Formula & Symmetry & Functional & Remark & Result \\
\hline
Mn$_{2}$O$_{14}$Pr$_{3}$Sb$_{3}$ & R$\bar{3}$m & r2SCAN+U shifted to the HSE06 gap & - & long-wavelength index of refraction 1.98; high-frequency dielectric constant 3.91; RI at 589 nm 2.02; zero-frequency electronic birefringence Δn(0) 0.013; Δn at 589 nm 0.015; photon energy hν at the 1 per micron onset of direct absorption 3.34 eV \\
CuMgP$_{4}$Sn$_{2}$ & I$\bar{4}$ & DFT-r2SCAN & - & color coordinate L* 64; redness (a*) -4; CIELAB yellow-blue coordinate b* 0.00; CIE 1976 a,b chroma 4 \\
C$_{15}$H$_{14}$F$_{2}$N$_{2}$Si & P$\bar{1}$ & r2SCAN+rVV10 & - & mean Bader effective charge Q$_{B}$ of N -0.58 e; mean Bader effective charge Q$_{B}$ of H 0.06 e; mean Bader effective charge Q$_{B}$ of Si 3.12 e; mean Bader effective charge Q$_{B}$ of C -0.07 e; mean Bader effective charge Q$_{B}$ of F -0.88 e \\
Ta$_{3}$W & R$\bar{3}$m & DFT-r2SCAN & - & unscreened Drude plasma energy 8.01 eV; lowest of the three principal unscreened plasma energies 7.85 eV; lowest-energy plasmon 23.52 eV; solar absorptance α$_{s}$ (opaque) 34 %; visible light transmittance of a 10 nm film 28 %; hyperbolic bandwidth 0.00 eV \\
C$_{8}$H$_{7}$KO$_{2}$S & P2$_{1}$/c & r2SCAN+rVV10 & - & density of states effective mass of holes 7.6 m_e; effective density of states at the valence band edge at 300 K 5.3e+20 per cm³; ΔE(VB1–VB2) 0.00 eV \\
BaCd$_{2}$Pt & Cmcm & DFT-r2SCAN & - & color coordinate L* 78; redness (a*) 3; CIELAB yellow-blue coordinate b* 4; CIE 1976 a,b chroma 5 \\
Pd$_{3}$Sb$_{4}$Sr$_{2}$Ti & P$\bar{4}$m2 & DFT-r2SCAN & metallic, and in good metals electrons carry most of the heat & K/μ 2.94; longitudinal speed of sound 4.02 km s⁻¹; shear wave velocity 1.94 km s⁻¹; Debye sound velocity v$_{D}$ 2.18 km s⁻¹; T$_{D}$ 226 K; κ$_{L}$,min 0.53 W/mK \\
CrNi$_{2}$Ru & Pmmn & DFT-r2SCAN & - & density of electronic states at ε$_{F}$ 1.00 per eV per atom \\
RbPbCoCl5 & C2/c & r2SCAN+U+rVV10 & - & occupied Co 3d band center relative to the valence band maximum -3.25 eV; 3p orbital population per Cl atom (occupied states) 5.6; occupied Cl 3p band center relative to the valence band maximum -2.02 eV \\
GaIr$_{2}$Y$_{6}$ & Immm & DFT-r2SCAN & - & real relative permittivity (n² − k²) at 633 nm -0.94; imaginary part of the relative permittivity at 633 nm 20 \\
AlRh$_{5}$ & Cmmm & DFT-r2SCAN & - & interband imaginary permittivity ε″ at 0.5 eV 171; interband imaginary permittivity ε″ at 0.75 eV 101; interband imaginary permittivity ε″ at 1 eV 84; interband imaginary permittivity ε″ at 1.25 eV 64; interband imaginary permittivity ε″ at 1.5 eV 48; interband imaginary permittivity ε″ at 2 eV 32 \\
BaPdAuBi2 & P21/m & r2SCAN+rVV10 & - & hyperbolic bandwidth 0.00 eV; average interband contribution to Im(ε) in the 800–2500 nm range 33 \\